First-principles data

Compound; System; Method; Remark; E_onset (O K-edge, σ = 0.25 Mb) [eV]; O K-edge XAS centroid (528–548 eV) [eV]; Position of the 1st of 3 absorption peaks at the O K edge [eV]; O K-edge NEXAFS peak energy (2nd peak out of 3) [eV]; E_peak (O K-edge absorption, peak 3 of 3) [eV]
amorphous-phase InGaZnO4; "O atom (neighbours Ga at 1.85 Å (which has 4 O), Ga at 1.98 Å (5 O), In at 2.25 Å (5 O); 2.39 Å from the defect) at an O vacancy (charge +2; the missing O was bonded to 2 Ga and 1 Zn; nearest metals Zn at 2.1 Å, Ga at 2.4 Å, Zn at 2.9 Å, Ga at 2.9 Å and In at 3.1 Å), 1 eV broadening, energy scale calibrated to ZnO's measured peak"; LAK with a full core hole on r2SCAN geometries; "such values missed their lab check; a learned potential made the glass"; 531.87; 538.25; 533.4; 537.8; 542.9